Calculated properties

compound & space group & system & method & remark & result \\
\hline
gaseous SnEt3Cl⁺ & - & doublet, cation of: chlorotriethyltin & ωB97X-D3(BJ) & - & ZPE correction 5.324 eV \\
gas-phase dissociative electron attachment e⁻ + Ti(C5Me5)(OMe) → Ti(C5Me5)⁻ + OCH3 & - & - & r²SCAN-D4//ωB97X-D3(BJ) & not checked against measurements; a ground state's spin is unsure & minimum energy thermochemically required for the reaction at 0 K 4.56 eV \\
chd adsorbed on Si-terminated Mo3Si(110) & - & chd: 1,3-cyclohexadiene & detailed balance with unit sticking on r²SCAN+rVV10//rev-vdW-DF2 & the same calculation in rev-vdW-DF2 missed its lab check on binding energies & lg(k_des/s⁻¹) at T = 200 °C 2.7; lg(k_des/s⁻¹) at T = 300 °C 5.4; lg(k_des/s⁻¹) at T = 400 °C 7.3 \\
process HOBr(g) + e⁻ → BrO(g) + H⁺(g) + 2e⁻ & - & - & PBE0-D3(BJ)//ωB97X-D3(BJ) & not checked against measurements & minimum energy thermochemically required for the reaction at 0 K 17.57 eV \\
aqueous cleavage of the Si-N bond of Si(OSi(OH)3)(OH)2-NHSiH3 (a cluster model of nitride with silica on it) by OH⁻ & - & associative pathway, 3 additional explicit waters, etchant concentration 1 mol/L & ωB97M-V/SMD//B3LYP-D4 & this method missed its lab check; ωB97M-V's Si-N barriers are far below those from measured etch rates & ΔE‡_elec(gas) contribution to ΔG‡ (25 °C) 43.6 kJ mol⁻¹; continuum solvation component of the Gibbs free energy barrier at 25 °C 3.6 kJ mol⁻¹; ZPE part of the Gibbs barrier (25 °C) 0.7 kJ mol⁻¹; thermal enthalpy contribution to the Gibbs free energy of activation at 25 °C -8.6 kJ mol⁻¹; -TΔS term in the Gibbs free energy barrier at 25 °C 19.9 kJ mol⁻¹ \\
one He atom on free-standing monolayer 1H-WS2 with one S vacancy in the upper face & - & - & transition-state theory on r²SCAN+rVV10 & not checked against measurements; rough, by a factor of ten or more; no tunnelling & log10(k/s⁻¹) for crossing the permeation barrier, per pore, from the gas at 1 bar and 25 °C -92.1; log10 of the pre-exponential factor in s⁻¹ for permeation per pore from the gas at 1 bar and 25 °C 5.3; log10(k/s⁻¹) for crossing the permeation barrier, per pore, from the gas at 1 bar and 400 °C -37.1; log10 of the pre-exponential factor in s⁻¹ for permeation per pore from the gas at 1 bar and 400 °C 6.0 \\
hydroxylated α-Al2O3(0001), with 15.3 bridging OH per nm² & - & band of the O-H stretch of weakly hydrogen-bonded OH bonded to two Al (one mode per cell) at the reacting site after the step O-H* + O-HfCl3* → (O)2HfCl2* + HCl (earlier: HfCl4 binds at O-H and loses Cl as HCl), 1.4 nm² cell & rev-vdW-DF2 & such values missed their lab check in r2SCAN+rVV10; the product may have lower forms & harmonic frequency 3464 cm⁻¹ \\
wurtzite AlN with As on 4.17% of the anion sites & - & stress-free, Al48N46As2 cell & GGA-PBEsol & the same calculation in r2SCAN+rVV10 missed its lab check & high-frequency dielectric constant perpendicular to the c axis 4.84; ε_zz^∞ (z ∥ c) 5.16 \\
cluster of 4 Pt atoms on graphene & - & most stable structure located, not reacted with the substrate & rev-vdW-DF2 & the same calculation in r2SCAN+rVV10 missed its lab check; the program warned about an electronic state & E_bind per atom, free-atom reference (positive = stable) 3.30 eV \\
a 3-atom Ru cluster on bare IrO2(110) & - & lowest flat-lying form & r²SCAN+rVV10 & the thin slab distorts & shortest Ru-Ru internuclear distance in the cluster 2.29 Å; shortest interatomic distance to O in the surface 1.98 Å; q_B(cluster) 1.67 e; cluster-projected net spin moment, Hirshfeld scheme 4.1 μ_B; cluster/support interaction energy with the isolated cluster kept at its adsorbed geometry (positive for attraction) 9.35 eV \\
a-InGaZnO (In:Ga:Zn = 2:1:1) & - & Zn atom (with a share of the trapped electrons; neighbours O at 1.93, 2.01 and 2.22 Å; nearest metal Ga at 2.37 Å; 4.56 Å from the defect) at an O vacancy holding one H (charge -1; as H on metal; the missing O was bonded to 3 In and 1 Ga; nearest metals In at 1.8 Å, In at 2.4 Å, Ga at 2.6 Å, In at 3.5 Å and In at 3.6 Å) & LAK ΔSCF on r²SCAN geometries & not checked against measurements; a learned potential made the glass; it may ionize in a larger cell; metals trap two of the electrons, and in HSE06 such forms are almost never as stable as charge +1; includes a lasting rearrangement of the glass; without the cell's charged background, about 0.2 eV higher per unit of positive charge & Zn 2p core-level binding energy shift relative to the Zn average in the defect-free film -0.28 eV \\
In-substituted polar orthorhombic ZrO2 with In on 6.25% of cation sites and 1.56% of the O sites vacant to compensate it & - & (001) thin film under -2% biaxial strain, one quasirandom Zr30In2O63 supercell & r²SCAN+rVV10 & not checked against measurements & average clamped static dielectric constant 23.2; static dielectric constant perpendicular to the film plane at constant strain 26.5; mean optical dielectric constant 5.00; static dielectric constant along the long a axis at fixed strain 19.6; ε_22^S (static) 23.4; polar-axis (c) static dielectric constant, strain-clamped 26.5 \\
beta-Si3N4 & P63/m & O on N's site next to P on Si's site, charge -2, C1 symmetry & PBEsol at r²SCAN's lattice & - & ⟨d(O–Si)⟩ over 2 Si neighbors of the defect O 1.639 Å \\
NiSi2 & Fm-3m & free-standing 1.97 nm diameter [110] nanowire, 89 atoms per repeat, as Ni30Si59, 300 K, current along the wire & PBEsol on rescaled r²SCAN geometries & not checked against measurements; the k-mesh may miscount a channel & G_ball (ΔE_F = -0.2 eV) 18.3 G₀; G_ball (ΔE_F = -0.1 eV) 20.2 G₀; G_ball (ΔE_F = +0.1 eV) 18.7 G₀; G_ball (ΔE_F = +0.2 eV) 22.2 G₀ \\
InGaZnO4 quenched into the amorphous state at 3 K ps⁻¹ & - & H atom (neighbours Zn at 1.66 Å (which has 3 O), In at 1.87 Å (5 O), Zn at 1.97 Å (4 O); nearest O at 2.45 and 2.48 Å) at an O vacancy holding one H (charge -1; as H on metal; the missing O was bonded to 1 In, 1 Ga and 2 Zn; nearest metals Zn at 1.6 Å, Zn at 1.9 Å, Ga at 2.2 Å, In at 2.6 Å and Ga at 3.0 Å) & r²SCAN & such values missed their lab check, which had only other elements; a learned potential made the glass; metals trap two of the electrons, and in HSE06 such forms are almost never as stable as charge +1 & ²H C_Q 0.039 MHz; asymmetry parameter of the nuclear quadrupole interaction 0.87 \\
the gas-phase silylation NbI5 + SiH4 → Nb(SiH3)I4 + HI & - & - & ωB97M-V//ωB97X-D3(BJ) & - & Eckart tunnelling factor κ at 100 °C for the highest TS 1; Eckart tunnelling factor κ at 200 °C for the highest TS 1; Eckart tunnelling factor κ at 300 °C for the highest TS 1; Eckart tunnelling factor κ at 400 °C for the highest TS 1 \\